First-principles data

free-standing ZrO2 slab (parent phase: polar orthorhombic Pca21, orientation: (001), cation layers: 6), polar axis along c, under +3% biaxial strain, 1 OH⁻ adsorbed on the positive surface and 1 H⁺ on the negative surface per 28 Å² cell by r²SCAN on r²SCAN+rVV10 geometries (remark: not checked against measurements; includes the effect of the field from its faces' net charge; rough, as the bare film leaves this phase) => energy change from the bare film (per pair of charges put on the faces, taking up H2O, negative if favorable) -0.457 eV
free-standing HfO2 slab (parent phase: polar orthorhombic Pca21, orientation: (011), cation layers: 8), polar along c, each face carrying 1 HF per 37 Å² surface cell by r²SCAN+rVV10 (remark: not checked against measurements; includes the effect of the field from its faces' net charge; it may have no barrier to the lower form; rough, as the bare film leaves this phase; only metastable) => energy change from the bare film (per HF taken up, negative if favorable) -1.875 eV
free-standing Hf0.5Zr0.5O2 slab (parent phase: polar orthorhombic Pca21, orientation: (001), cation layers: 2), c-axis polarization, alternating hafnium and zirconium planes, H2O uptake of 2 per 26 Å² per side by PBEsol on r²SCAN+rVV10 geometries (remark: the same calculation in r2SCAN+rVV10 missed its lab check; includes the effect of the field from its faces' net charge; it may have no barrier to the lower form; rough, as the bare film leaves this phase; only metastable) => energy change from the bare film (per H2O taken up, negative if favorable) -1.206 eV